Within r²SCAN, VMoPd4 (P4/mmm) is found to have an electric field gradient (EFG) V_zz at vanadium nuclei of 3.01 ×10²¹ V/m², a quadrupole asymmetry parameter for vanadium of 0.08, a magnitude of e²qQ/h at the V site of 3.78 MHz and a V NQR frequency ν_NQR (highest line) of 0.810 MHz. Within r²SCAN, Au2Ga2Sn (P63/mmc) is found to have an average Bader volume per Au atom of 24.3 Å3, an average Bader volume per Ga atom of 16.2 Å3 and an average Bader volume per Sn atom of 20.8 Å3. Within r²SCAN, BaNiRh2 (R3m) is found to have an average Bader volume per Ba atom of 28.4 Å3, an average Bader volume per Ni atom of 16.2 Å3 and an average Bader volume per Rh atom of 22.2 Å3. Within r²SCAN, IrCu2Al4 (Cmmm) is found to have a modulus of elasticity in shear of 94.6 GPa, a Young's modulus of 234 GPa, a Poisson ratio of 0.24, a calculated density of 7.07 g/cc, a K of 149 GPa and a Ranganathan–Ostoja-Starzewski anisotropy index of 0.19.